Calculated properties

Within hybrid DFT (HSE06), the (010) surface of La3Rh2In3 in C2/m (7.2 Å film) is found to have a computed band gap of 0.00 eV.

Within DFT (LDA), Se on the P site (Se_P) (next to 1 Al and 3 In) in trigonal InAl3P2As2 in No. 156 (1/18 substitution) (remark: doubtful: it includes the strain energy of another functional's geometry) is found to have a substitution energy of 0.43 eV.

Within hybrid DFT (HSE06), the (1 0 0) face of orthorhombic InGa3AlP5 in No. 44 (slab thickness = 3.9 Å) is found to have an electron affinity of 3.48 eV.

monoclinic Ti2TaCo7Pt2 in No. 10 was studied in DFT (PBEsol) (remark: doubtful: it relaxed to a cell whose proportions differ from the given one's by over 8%), where its density of states within about 0.4 eV of the Fermi level equals 1.036 states/eV per atom.

Within HSE06+D3(BJ), P on the Sb site (P_Sb) in monoclinic Bi3SbS2Te4 in No. 6 (1/4 substitution) is found to have a computed widest gap near the Fermi level of 0.834 eV and a computed gap between filled and empty levels of 0.834 eV.

Within DFT (r2SCAN), a neutral O vacancy (site 3 of 4) in PbSeO4 in P21/c (24-atom cell, from the pure elements) is found to have a defect formation energy of 1.08 eV.

Within hybrid DFT (HSE06), Sn substituting for Ga (site 2 of 2) in Ga3Al5As8 in Pmm2 (1 in 6) is found to have a computed widest gap near the Fermi level of 1.675 eV and a computed gap between filled and empty levels of 0.000 eV.

Within MACE-MPA-0 (machine-learned potential), triclinic Ge2SnSiO8 in No. 2 is found to have a shear modulus (Hill average) of 128.8 GPa, a Young's modulus (Hill average) of 321.5 GPa, a highest zone-centre vibration of the computed cell of 800.7 cm⁻¹, an energy of mixing from GeSiO4 and GeSnO4 in the P21/c structure of 38.41 meV/atom, a Poisson's ratio (Hill average) of 0.249 and a longitudinal speed of sound in a polycrystal of 8.109 km/s.

The (001) surface of TaMo3 in P4/nmm (12.7 Å film) was studied in r2SCAN+SOC (remark: doubtful: it includes the strain energy of another functional's geometry), where its surface energy equals 4.01 J/m2.

Within DFT (PBEsol), the (10-10) surface of LaYP2 in R-3m (10.6 Å film) is found to have a computed band gap of 0.00 eV.

The (100) surface of RuCoNi in C2/m (20.9 Å film) was studied in SOGGA, where its net moment equals 0.55 μB/atom.

Within DFT (LDA), the (1 0 1) face of tetragonal Cs3Au2Br in No. 123 (slab thickness = 8.0 Å) is found to have an ionization energy of 3.47 eV.